DFT results

InP (space group F-43m), interstitial F at the In core of the 30° Shockley partial, Burgers vector 1/6⟨112⟩, line along ⟨110⟩, glide plane (111), core structure: glide set, with its core atoms paired along the line, one defect per 16.7 Å of line
functional: HSE06 on r2SCAN geometries
remark: not checked against measurements
most stable charge state at the dislocation core with the Fermi level 65% of the way up the gap: 1 e
most stable charge state in the bulk with the Fermi level 65% of the way up the gap: -1 e
charge transition level ε(+1/-1) in the bulk, relative to the VBM: 0.38 eV